DFT results

1. CoNiSi2 (P21/m, #11), 4 + 4 superlattice: HSE calculated band-gap energy 0.00 eV
2. Ca2Ag3Ga (R-3m, #166): GGA-PBEsol calculated band-gap energy 0.00 eV
3. Pd6AlIn (R-3m, #166), 2 + 2 superlattice: r²SCAN calculated band-gap energy 0.00 eV
4. HfPdNiGa (F-43m, #216): WC calculated band-gap energy 0.00 eV
5. chalcopyrite MgSnSb2: GGA-PBEsol calculated band-gap energy 0.34 eV
6. CsAuHgTeSe (Aem2, #39), 1 + 1 superlattice: GGA-PBEsol calculated band-gap energy 0.92 eV
7. Sc3BiSbTe (P2/c, #13), 2 + 2 superlattice: HSE12 calculated band-gap energy 0.00 eV
8. YSn (Cmcm): HSE calculated band-gap energy 0.00 eV